DFT results

At the r2SCAN+U level, a substitutionally disordered alloy of (FexIn1−x)2O3 (x = 0.25) [R-3c] shows a formation energy per atom of -1.83 eV/atom. According to r2SCAN+U, a substitutionally disordered alloy of GdxY1−xVO3 (x = 0.75) [Pnma] has a formation energy per atom of -3.25 eV/atom. According to r2SCAN+rVV10, a random alloy of Mo0.933Si0.067Te2 [P63/mmc] has a formation energy per atom of -0.24 eV/atom. At the r2SCAN+U level, Fe5O8 [C2/m] shows a formation energy per atom of -1.55 eV/atom.